Within r2SCAN molecular dynamics, one impact of a neutral 25 eV F atom on Si(100)-(2×1):F with one F per dimer Si atom (θ = 0°, impact point 0.1 Å from the uppermost Si atom, impact parameter 0.59 Å to an F at +1.5 Å and 0.10 Å to an Si at 0 Å relative to the top, T_s = 0 K, depth positive below the highest host atom, negative above) (remark: one trajectory, not a mean) is found to have a kinetic energy of the slab (at 0.6 fs) of 0.00 eV, a kinetic energy of the slab (at 4.5 fs) of 0.00 eV, a kinetic energy of the slab (at 8.5 fs) of 0.02 eV, a kinetic energy of the slab (at 12.8 fs) of 1.59 eV, a kinetic energy of the slab (at 16.9 fs) of 8.24 eV and a kinetic energy of the slab (at 18.7 fs) of 12.16 eV.

A Co atom (bonded to 5 C and Co; one of 2 alike) of intact adsorbed dicobalt hexacarbonyl tert-butylacetylene on surface-fluorinated (1̄11)-oriented monoclinic HfO₂ (fluorine areal density 18.3 nm⁻²) (surface coverage 0.76 nm⁻²) was studied in r2SCAN on r2SCAN+rVV10 geometries (remark: the surface is metastable, as it has a lower form; a bond of the surface opens), where its Bader charge of Co (ground state) equals 0.56 e and its range of the initial-state Co 2p3/2 shifts over the like atoms (highest less lowest) equals 0.09 eV.

Within PBEsol, the band of the symmetric Hf-N stretch of NH2 bonded to Hf (one mode per cell) at the reacting site before the step N-H* + N-Hf(NH2)3* → (N)2Hf(NH2)2* + NH3 (earlier: HfCl4 binds at N-H and loses Cl as HCl, then NH3 replaces the grafted group's Cl with NH2, releasing HCl (three times)) on AlN(101̄0) surface with each top-layer Al capped by one NH₂ and each top-layer N by one H (in-plane cell area of 0.9 nm²) (remark: another conformer than in r2SCAN+rVV10) is found to have a harmonic wavenumber of 584 cm-1.

An O atom (bonded to 2 Ga and 1 Zn; 2.91 Å from the defect) at an O vacancy holding one H (charge +1; as H on metal; the missing O was bonded to 1 Ga and 2 Zn; nearest metals Ga at 1.8 Å, Zn at 2.1 Å, Zn at 2.8 Å, Zn at 3.2 Å and Zn at 3.3 Å) in a-In–Ga–Zn–O with cation ratio In:Ga:Zn = 1:1:4 was studied in HSE06 on r2SCAN geometries (remark: such values missed their lab check; a learned potential made the glass), where its quadrupole coupling C_Q of ¹⁷O equals 5.00 MHz.

Within transition-state theory on r2SCAN+rVV10 with PBEsol's prefactor, a single W adatom on Mn-substituted Ta(110) (Mn in 1/4 of the top layer) (remark: not checked against measurements; the clean slab's structure differs between functionals; the added element's arrangement is assumed) is found to have a rate per path of hopping in the easiest direction (25 °C) of 2.4e-14 s⁻¹, a rate per path of hopping in the easiest direction (100 °C) of 4.2e-09 s⁻¹, a rate per path of hopping in the easiest direction (250 °C) of 0.0040 s⁻¹ and a rate per path of hopping in the easiest direction (400 °C) of 8.3 s⁻¹.

Within LAK on r2SCAN geometries, an In atom (bonded to 6 O at 2.08 to 2.39 Å) in amorphous In₂O₃ (pristine, quenched model 5) (remark: such values missed their lab check, which had only other elements; a learned potential made the glass) is found to have a quadrupole coupling C_Q of ¹¹⁵In of 103 MHz.

Within r²SCAN, interstitial Sb (Sbᵢ) diffusion in bixbyite yttrium oxide (path: the lowest for long-range travel, charge -1) (remark: not checked against measurements) is found to have a migration barrier of 1.61 eV.

Within r2SCAN on HSE06 geometries, O at the P position complexed with S at the P position in indium phosphide (InP) (charge +1, spin 1/2, about Cs symmetry, nucleus: In with 1 O at 2.31 Å and 3 P at 2.56 to 2.58 Å, 3.73 Å from the atom with the most spin) (remark: this charge is never the stable one) is found to have a net spin on the atom (in its Voronoi cell) of 0.055 electrons.

Within r2SCAN + harmonic transition-state theory, interstitial Cl (Clᵢ) diffusion in vanadium nitride (VN) in P6̄m2 (Cl on the N site with that atom kicked out in the ground state, along the fastest diffusion direction, [001]) (remark: not checked against measurements; the lowest interstitial has a host atom off its site, which may take a high barrier to reach; in the undisturbed crystal it would dissolve less, bind to vacancies much more strongly and perhaps move faster; the small cell strains the interstitial, raising its energy; the small cell strains the saddle, raising its energy; one saddle of the network is mostly a move of host atoms, with an assumed prefactor; a lower path may have been missed; most of the impurity would be trapped at vacancies, so a measured diffusivity would be lower) is found to have a log10 of the diffusivity in m²/s (100 °C) of -76.2, a log10 of the diffusivity in m²/s (400 °C) of -45.4, a log10 of the diffusivity in m²/s (800 °C) of -31.0, an activation energy of diffusion (Arrhenius slope at 400 °C) of 5.15 eV and a log10 of the diffusion prefactor D0 in m²/s (400 °C) of -6.8.

the reaction SiH4* → SiH3* + H* on Si-terminated TaSi2(10-12) precovered with 7.9 CH3 per nm² (1.53 nm² cell) was studied in RPBE//rev-vdW-DF2 (remark: the layer has a lower arrangement that the search missed; the surface itself rearranges; the layer rearranges into a higher form than its reference, and a lower one may exist; any barrier to entering the layer is left out), where its energy of the transition state relative to the gas-phase reactant equals 0.46 eV.

A Ga atom (with a share of the trapped electrons; neighbours O at 1.85, 1.91 and 1.92 Å; nearest metal Ga at 2.42 Å; 1.53 Å from the defect) at an O vacancy (charge 0; the missing O was bonded to 3 Ga; nearest metals Ga at 1.5 Å, Ga at 1.6 Å, Ga at 2.3 Å, In at 3.5 Å and Ga at 3.7 Å) in amorphous In-Ga-O with In:Ga = 1:5 was studied in HSE06 on r2SCAN geometries (remark: such values missed their lab check; a learned potential made the glass), where its quadrupole coupling C_Q of ⁷¹Ga equals 25.5 MHz and its field-gradient asymmetry η equals 0.65.

the oxidative addition RhCl₃(g) + CH₃CH₂I(g) → Rh(C₂H₅)Cl₃I(g) was studied in r2SCAN-D4//ωB97X-D3(BJ) (remark: the same calculation in ωB97M-V missed its lab check on transition metals' reaction enthalpies; a ground state's spin is unsure; a species has a lower, rearranged form), where its reaction enthalpy at 298 K equals -84.9 kJ/mol.

A Ga atom (bonded to 4 N at 1.84 to 1.97 Å; 1.8 Å from the defect's centre; 1.5 Å into the Al0.25Ga0.75N from the interface at the N face (000-1) of Al0.25Ga0.75N) at an N dangling bond (backed by three Ga) (charge -1; 1.0 Å into the Al0.25Ga0.75N from the interface at the N face (000-1) of Al0.25Ga0.75N) in a stack of Si₃N₄/Al₀.₂₅Ga₀.₇₅N structure with polar interfaces was studied in HSE06 ΔSCF (remark: atoms' shifts narrowly missed their lab check; one small model of the interface), where its core-level Ga 2p binding-energy shift (relative to the same atom without the defect) equals -0.97 eV.

Within optB88-vdW//rev-vdW-DF2, CH₂CCH₂ adsorbed on the Hf/N termination of HfN(100) (remark: the same calculation in rev-vdW-DF2 missed its lab check on binding energies) is found to have a harmonic free energy of adsorption at 10 Pa (200 °C) of -0.88 eV, a harmonic free energy of adsorption at 10 Pa (300 °C) of -0.61 eV and a harmonic free energy of adsorption at 10 Pa (400 °C) of -0.35 eV.

Within r2SCAN with a full core hole, an O atom (neighbours Ga at 1.89 Å (which has 4 O), Ga at 1.92 Å (5 O), Ga at 1.94 Å (5 O)) in amorphous Ga-Zn oxide (Ga:Zn = 5:1) (defect-free, quenched sample 7, 1 eV broadening, energy scale calibrated to ZnO's measured peak) (remark: not checked against measurements; a learned potential made the glass) is found to have a peak cross-section of the O K-edge absorption (1st of 3 peaks) of 1.42 Mb, a peak cross-section of the O K-edge absorption (2nd of 3 peaks) of 0.85 Mb and a peak cross-section of the O K-edge absorption (3rd of 3 peaks) of 0.44 Mb.

The reaction Si-N + HBr → Si-Br + H-N of one molecule with one Si-N bond in amorphous Si4O5N2 (at one 1.75 Å bond picked for a low transition state, with the attacked Si bonded to 2 O and 2 N, and the leaving N to 3 Si at angles of 115° and 129° to the bond) was studied in transition-state theory on r2SCAN+rVV10 (remark: not checked against measurements; a learned potential made the glass; the attacked bond doesn't fully break; no tunnelling or back reaction), where its log10 of the prefactor in s⁻¹ (including the zero-point term, 25 °C) equals 13.3, its log10 of the rate constant in s⁻¹ (once the molecule is beside the bond, 400 °C) equals 10.1, its log10 of the rate per bond in s⁻¹ (in equilibrium with the gas at 1 bar, 400 °C) equals 6.0, its log10 of the prefactor in s⁻¹ (including the zero-point term, 400 °C) equals 12.9, its log10 of the rate constant in s⁻¹ (once the molecule is beside the bond, 900 °C) equals 11.1 and its log10 of the rate per bond in s⁻¹ (in equilibrium with the gas at 1 bar, 900 °C) equals 6.0.

Within HISS, a vacant oxygen site near the boundary between the HfO₂ overlayer and gallium-terminated GaAs(001) (1.1 Å into the amorphous HfO2 from interface 2, the lower cation-terminated (001) face of GaAs against HfO2, at a site bonded to 1 Ga + 2 Hf) (remark: one site in one model; shallow levels aren't counted; includes a wider rearrangement of the stack; the defect moves or rebonds away from this site; a lower structure may be missing) is found to have a stable charge across the gap of GaAs of 2 e.

A Ga atom (bonded to 4 O; 2.80 Å from the defect) at an O vacancy holding two H (charge 0; as two H on metals; the missing O was bonded to 1 Ga and 3 Zn; nearest metals Ga at 1.6 Å, Zn at 2.1 Å, Zn at 2.2 Å, Zn at 3.0 Å and Zn at 3.5 Å) in amorphous Ga-Zn-O with Ga:Zn = 1:5 was studied in r²SCAN (remark: such values missed their lab check; a learned potential made the glass; includes a lasting rearrangement of the glass), where its quadrupole coupling C_Q of ⁷¹Ga equals -18.0 MHz and its field-gradient asymmetry η equals 0.26.

Within B2GP-PLYP-D3(BJ)//ωB97X-D3(BJ), the gas-phase dissociative electron attachment e⁻ + CoCp(PMe3) → Co(PMe3) + Cp⁻ (remark: not checked against measurements; a ground state's spin is unsure) is found to have a thermochemical threshold energy at 0 K of 2.34 eV.

an extra Au atom in amorphous HfSiO4 (Fermi level at mid-gap) was studied in DD-PBE0 on r2SCAN geometries (remark: not checked against measurements; a learned potential made the glass), where its most stable charge state equals 1 e.

Within r2SCAN+rVV10 on rev-vdW-DF2 geometries, an ordered monolayer of the carboxylic acid C7H5F9O2 (R-COOH → RCOO* + ½ H2, R = 1H,1H,2H,2H-perfluorohexyl) on adsorbate-free Al(111) surface (remark: not checked against measurements; a thicker slab binds a little more weakly; a small difference, which magnifies errors) is found to have a reaction energy per added molecule (on going from 2.42 to 2.90 per nm², negative if favourable) of -2.1 eV and a reaction energy per added molecule (on going from 2.90 to 3.63 per nm², negative if favourable) of -2.8 eV.

An In atom (bonded to 6 O at 2.13 to 2.24 Å) in amorphous In-Ga-O with In:Ga = 2:1 (pristine, quenched model 5) was studied in LAK on r2SCAN geometries (remark: such values missed their lab check, which had only other elements; a learned potential made the glass), where its quadrupole coupling C_Q of ¹¹⁵In equals -150 MHz.

3C-SiC (space group F-43m) doped with 1.5×10²¹ cm⁻³ Zn occupying 3.12% of the C sites (neutral dopants arranged periodically, fixed undoped r2SCAN cell, without spin-orbit interaction) was studied in HSE06 on r2SCAN geometries (remark: not checked against measurements; the valence band edge is ill-defined), where its calculated mean energy of the lowest majority-spin Zn p level in the gap (above the valence band edge) equals 0.870 eV, its calculated bottom of the lowest majority-spin Zn p level in the gap (above the valence band edge) equals 0.870 eV, its calculated top of the lowest majority-spin Zn p level in the gap (above the valence band edge) equals 0.87 eV, its filling of the lowest majority-spin Zn p level in the gap equals 100 % and its share on Zn of the lowest majority-spin Zn p level in the gap equals 29 %.

rutile-phase GeO₂ (space group P42/mnm) with 2.08% of the Ge atoms replaced by Zr (7.5×10²⁰ cm⁻³) (neutral dopants arranged periodically, fixed undoped r2SCAN cell, without spin-orbit interaction) was studied in TASK on r2SCAN geometries (remark: not checked against measurements), where its mean energy of the third-lowest Zr d level in the conduction band (above the valence band edge) equals 6.22 eV, its bottom of the third-lowest Zr d level in the conduction band (above the valence band edge) equals 6.17 eV, its top of the third-lowest Zr d level in the conduction band (above the valence band edge) equals 6.26 eV, its filling of the third-lowest Zr d level in the conduction band equals 0.0 % and its share on Zr of the third-lowest Zr d level in the conduction band equals 72 %.